At the RPBE//rev-vdW-DF2 level, the reaction ScI* → Sc* + I* on Sc/Si-terminated ScSi(010) (axes c < a < b) shows a forward barrier E_a,fwd, referenced to the adsorbed reactant of 0.60 eV.
At the HSE06 level, B on Si's site next to Ge on Si's site in alpha-quartz SiO2 in P3221 (net spin 2 μB at charge +1 and 1 μB at charge 0, in a metastable form at charge 0) (remark: the carrier changes its orbital on the way; from an extrapolated curve; such barriers missed their lab check, and real ones can be far lower) shows a Marcus barrier for hole capture in charge state 0 of 0.14 eV.
According to LC-ωPBE-D3(BJ)/SMD//B3LYP-D4, the aqueous cleavage of the Ta-O bond of TaO(OH)2-OTaO(OH)2 (a cluster model of Ta2O5) by HF2⁻ (3 further explicit waters, etchant at 1 mol/L, a path on which the metal first binds the new group) (remark: this method missed its lab check; includes the metal's uptake of water; the metal may hold too few waters; forms with a further bridge, which can be much lower, were left out) has a Gibbs free energy of association of the separated reactants into the reactant complex at 25 °C of -74.3 kJ/mol, a ΔG‡(TS1) vs. separated reactants (Ta–F formation + H transfer, 25 °C) of -48.3 kJ/mol, a free energy of the hydrogen-transfer transition state TS2 with respect to the isolated reactants at 25 °C of -97.7 kJ/mol, a G_rel of intermediate 2 after coordination of a new non-water ligand to the metal and before bond cleavage (25 °C, reference: separated reactants) of -118.4 kJ/mol and a G_rel of the 3rd TS (Ta-F bond-forming step, T = 25 °C, zero at separated reactants) of -91.9 kJ/mol.
At the rev-vdW-DF2//r2SCAN+rVV10 level, the reaction N2H4(g) + CH3* → N2H3* + CH4(g) (exchange with a surface group; the molecule's H atom bonds to the surface group's C atom, and the rest of the molecule stays on the surface) at a surface Ga atom on otherwise clean GaN(10-10) (a neighbouring N bears H, 1.32 nm² cell) (remark: not checked against measurements) shows a reactant adsorption energy (negative if bound) of -2.00 eV, a reaction energy ΔE, separated reactants → separated products of -0.71 eV, a reaction energy ΔE, separated reactants → adsorbed products (before desorption) of -0.91 eV and a product desorption energy of 0.21 eV.
At the HSE06 level, N on O's site next to Nb on Zr's site in monoclinic ZrO2 in P21/c (charge -1, spin 1/2, on the O site with 4 Zr at a mean 2.21 Å, about C1 symmetry, nucleus: Zr with 6 O at 2.07 to 2.31 Å and 1 N at 2.19 Å, 3.34 Å from the atom with the most spin) (remark: hardly checked against measurements for such a metal; the isotropic part is numerically unsure by about 3 MHz; the isotropic part lacks core polarization) shows a ⁹¹Zr Fermi contact term A_iso of -5.20 MHz.
According to r2SCAN+rVV10, an AbC CaB-derived ZrSSe/SnSe₂ bilayer with the upper ZrSSe layer translated by 5/6 of the long diagonal, S-Zr-Se from the bottom (sites lettered from the bottom, anions in capitals, strained to a common lattice, AbC AbC is at 1/3) (remark: not checked against measurements) has a stacking energy relative to AbC AbC of 48.95 meV per unit cell, a distance from the top atomic plane of the lower layer to the bottom atomic plane of the upper layer of 3.453 angstrom and an electrostatic potential offset between vacuum plateaus (top minus bottom) of -142.8 mV.
According to HSE06, the point defect Cu_Al in zinc-blende aluminium arsenide in No. 216 (in its lowest form at each charge) (remark: not checked against measurements) has a relaxation volume of the defect with charge -2, electron chemical potential at the VBM of -1.2 Å³, a relaxation volume for q = -2, E_F at the CBM of 5.7 Å³, a linear strain dependence of the formation energy under in-plane biaxial tension on (001), defect charge -2, Fermi level pinned at the valence band edge of 6 meV/% and a rate of change of formation energy with axial tensile strain, stress applied along [110] only, charge -2, electron chemical potential at the valence band maximum of 3 meV/%.
According to PBE0-D3(BJ) on r2SCAN+rVV10 geometries, the reaction Ta-O + CH3OH → Ta-OCH3 + H-O of one molecule with one Ta-O bond in non-crystalline Ta₂O₅ (mean over 3 typical bonds) (remark: barely checked against measurements; a learned potential made the glass; probably about 0.2 eV too low, to judge by coupled cluster on molecules; the search is unsure in glasses with a metal; at some sites the attacked bond doesn't fully break; a higher saddle may lie on the way; the search may have missed a lower form; at some sites it includes a lasting rearrangement of the glass) has a saddle-point energy (isolated molecule + pristine glass taken as zero) of 2.15 eV.
At the optB88-vdW//rev-vdW-DF2 level, the reaction CHC(CF3)O* + O* → CC(CF3)O* + OH* on Ir(100) (remark: not checked against measurements) shows a reaction energy E_rxn, non-interacting separate adsorbates of 0.27 eV.
At the HSE06 on r2SCAN geometries level, a Zn atom (bonded to 4 O; 2.49 Å from the defect) at interstitial H (charge -1; as a hydroxyl; nearest metals Zn at 2.4 Å, Zn at 2.4 Å, Zn at 2.5 Å, Zn at 2.6 Å and Ga at 2.7 Å) in amorphous ternary oxide containing gallium and zinc in a mole ratio of 1 to 1 (remark: such values missed their lab check; a learned potential made the glass; metals trap two of the electrons; includes a lasting rearrangement of the glass) shows a ⁶⁷Zn NMR quadrupolar coupling parameter C_Q of 20.2 MHz.
At the HSE06 level, Ga_Al-Hf_Al in wurtzite aluminium nitride in No. 186 (charge 0, spin 1/2, about C1 symmetry, nucleus: Al with 4 N at 1.87 to 1.89 Å, 3.27 Å from the atom with the most spin) (remark: the isotropic part lacks core polarization) shows a ²⁷Al principal hyperfine constant A_ii (smallest in magnitude) of 32.1 MHz, an intermediate-magnitude principal value of the ²⁷Al hyperfine tensor of 32.2 MHz and a ²⁷Al principal hyperfine constant A_ii (largest in magnitude) of 36.9 MHz.
At the r2SCAN level, an O atom (bonded to 2 In and 1 Ga; 3.44 Å from the defect) at an O vacancy holding one H (charge -1; as H on metal; the missing O was bonded to 2 Ga; nearest metals Ga at 1.4 Å, Ga at 1.7 Å, Ga at 2.6 Å, In at 2.9 Å and In at 3.5 Å) in amorphous In-Ga oxide (In:Ga = 1:2) (remark: not checked against measurements; a learned potential made the glass; metals trap two of the electrons, and in HSE06 such forms are almost never as stable as charge +1; without the cell's charged background, about 0.2 eV higher per unit of positive charge; with the core hole its sign may differ) shows an O 1s XPS binding energy shift (initial-state approximation) referenced to the mean of all O sites in the defect-free film of -0.56 eV and an O 1s binding energy shift in the initial-state approximation, relative to the same atom without the defect of 0.07 eV.